- 4H-carborundum, complex formed by a B atom occupying a C lattice site and a Ge atom occupying a Si lattice site, 4H polytype, charge 0, spin 1/2, on the hexagonal site of Si and the quasi-cubic site of C, about C1 symmetry, nucleus: Si with 4 C at 1.88 to 1.89 Å, 4.81 Å from the atom with the most spin: PBEsol on HSE06 geometries local spin population from Voronoi analysis 0.011 electrons
- HBr(ads) → Br(ads) + H(ads) on Mo(321) with 7.2 Br atoms per nm² preadsorbed, supercell area of 1.11 nm²: rev-vdW-DF2 (remark: this method missed its lab check on clean surfaces' barriers; the saddle is mainly another motion than the bond's breaking) intrinsic activation energy of the surface step, from the adsorbed reactant 0.13 eV, activation barrier for the back reaction starting from separately adsorbed products 2.23 eV
- Co(CO)4 adsorbed on (100)-oriented CoSi with Co/Si termination after predeposition of 13.7 Si atoms/nm², supercell area of 1.17 nm²: RPBE//rev-vdW-DF2 (remark: the same calculation in rev-vdW-DF2 missed its lab check on clean surfaces; the surface itself rearranges) adsorption energy (negative values indicate binding) -0.79 eV
- m-hafnium(IV) oxide, Rh atom occupying a Hf lattice site, charge +2, spin 3/2, about C1 symmetry, nucleus: O with 3 Hf at 2.05 to 2.12 Å, 5.18 Å from the atom with the most spin: DD-PBE0 on HSE06 geometries (remark: a lower, rearranged state exists) ¹⁷O Fermi contact term -3.82 MHz, uniaxial hyperfine constant b of the oxygen-17 nucleus (A∥ = a + 2b) -4.97 MHz, local spin population from Voronoi analysis 0.088 electrons
- bimolecular gas-phase exchange Ga(C2H5)F2 + Zn(C2H5)2 → Ga(C2H5)2F + Zn(C2H5)F: ωB97X-D3(BJ) entropy of reaction at 298 K and 1 bar -10.4 J/(mol K), zero-point vibrational energy contribution to the heat of reaction 0.8 kJ/mol
- hydroxylated monoclinic ZrO2 (-111) with terminal OH, bridging OH and H2O densities of 2.3, 2.3 and 2.3 nm⁻² respectively, reaction O-H* + ZnEt2 → O-ZnEt* + C2H6 (first ligand exchange), 1.33 nm² supercell: HSE06-D3(BJ)//r²SCAN+rVV10 (remark: not checked against measurements; other bonds change too) energy of the separated products relative to the separated reactants -1.36 eV, reaction energy to the adsorbed product state, referenced to the separated reactants, before desorption -1.69 eV, product desorption energy 0.34 eV
- ZrO2/SiO2 on Si(001), O atom (bonded to 2 Si at 1.65 to 1.66 Å with an angle of 140°; 2.6 Å from the defect's centre; 2.9 Å into the amorphous SiO2 from the Si/SiO2 interface at the channel's upper face) at an O vacancy (charge 0; 2.2 Å into the amorphous SiO2 from the Si/SiO2 interface at the channel's upper face) in a stack: PBEsol ΔSCF on HSE06 geometries (remark: atoms' shifts narrowly missed their lab check; one small model of the interface) ΔBE (O 1s, same atom, with defect minus without) -0.38 eV, initial-state part of the defect-induced O 1s BE shift (same atom, with vs. without the defect) -0.08 eV, core-hole screening contribution to the O 1s shift with respect to the same atom in the absence of the defect -0.30 eV
- bulk diffusion of C in W: DFT-PBEsol (remark: the same calculation in r2SCAN missed its lab check) activation energy for diffusion (including any defect formation energy) 1.56 eV
- amorphous GeS2, reaction S-S + H2O → S-OH + H-S of one molecule with one S-S bond, at one 2.06 Å bond picked for a low transition state, with the attacked S bonded to 1 S and 1 Ge, and the leaving S to 1 S and 1 Ge at an angle of 106° to the bond, with the molecule beside it, before it reacts: r²SCAN+rVV10 (remark: a learned potential made the glass) partial charge of the attacked sulfur from Bader analysis -0.32 e, net atomic charge of the leaving S from Bader analysis -0.32 e, net atomic charge of the molecule's O from Bader analysis -1.26 e, q_Bader(transferred H) 0.61 e
- amorphous Nb2O5, reaction Nb-O + H2 → Nb-H + H-O of one molecule with one Nb-O bond, at one 3.99 Å bond picked for a low transition state, with the attacked Nb bonded to 6 O, and the leaving O to 2 Nb at angles of 55° and 167° to the bond, in the product: r²SCAN+rVV10 (remark: a learned potential made the glass; other bonds change too; reducing the cations instead may be far more favourable; the attacked bond doesn't fully break) distance of the departing oxygen atom from the attacked niobium atom 3.80 Å, Nb–H attack distance (target atom to the attacking atom of the molecule) 1.77 Å, distance between the attacking H of the molecule and the transferred H 1.88 Å, leaving O–transferred H separation 0.98 Å
- Ca adatom on free-standing monolayer 2H-WS2: rev-vdW-DF2 (remark: such values missed their lab check) E(1+/2+) - E_VBM 0.17 eV, E_CBM - E(1+/2+) 1.69 eV, ε(+2/+1) − E_vac -5.76 eV
- oxygen interstitial (O_i) in amorphous Ga-Zn oxide with Ga:Zn = 2:1, at a site where it rests at charge 0 as a peroxide ion, with O bonded to Ga at 1.89 Å, Ga at 2.00 Å, Zn at 2.45 Å, and O bonded to Zn at 1.97 Å, Ga at 2.07 Å, Fermi level at the conduction band minimum, against ½O2: DD-PBE0 (remark: a learned potential made the glass; not checked against measurements, and a related check on crystals missed; a single hole may be bound too weakly; one site in one model) formation energy at charge -1 -0.47 eV
- rhombohedral perovskite lanthanum aluminium oxide, interstitial Fe, at the global minimum of its migration energy profile: DFT-PBEsol (remark: rough, as the host's stress is far from linear; a rival form or path lies close; not checked against measurements) relaxation volume (charge state +3, electron reservoir at the VBM) 19.2 Å³, V_rel (q = +3, EF = CBM) 15.7 Å³
- the reaction Co(EtCp)2* → Co(cyclo[C(CHCH3)CHCHCHCH])(EtCp)* + H* on Si-terminated CoSi2(111) precovered with 2.0 (EtCp) per nm², 1.49 nm² cell: rev-vdW-DF2 (remark: the layer rearranges into a higher form than its reference, and a lower one may exist; the search may have missed a lower arrangement of the layer) length of the breaking C-H bond in the transition state 1.68 Å, imaginary frequency of the transition state (magnitude, rigid slab) 897 cm^-1, Bader charge on the adsorbate in the transition state (net) 0.06 e, ZPE difference between transition state and initial state -0.19 eV
- aqueous conversion of [NbO(C3H2O4)(C3H3O4)(H2O)2] (distorted pentagonal bipyramidal, singlet, ligand bound by 4 carboxyl O, protonated at carboxyl O) to [NbO(C3H3O4)(C3H4O4)(OH)2] (octahedral, singlet, ligand bound by 3 carboxyl O, protonated at carboxyl O ×3), balanced by liquid water; ligand, in any protonation state: malonate: PBE0-D3(BJ)/SMD//B3LYP-D4 with no outer waters (remark: not checked against measurements) ΔG° at 25 °C 0.4 kJ/mol
- clean Cu(110) + 8.4 S/nm², recoil ejection of S from the surface, outermost S atom with 4 S-Cu bonds to the surface, recoil along the outward surface normal, 0.72 nm² cell, 0 K: r²SCAN molecular dynamics (remark: not checked against measurements) estimated outward translational energy of the desorbed S atom after a recoil of 6.292 eV 0.07 eV, estimated outward translational energy of the desorbed S atom after a recoil of 7.112 eV 1.26 eV